Calculated properties

Within r2SCAN, dinickel silicide (11-20) (space group P-62m) (top layer Ni, then 3 Si and, on the other side, top layer 2 Ni, then Ni) is found to have an average surface energy of 2.50 J/m² and a half the trace of the mean surface stress tensor (tensile positive) of 2.6 N/m.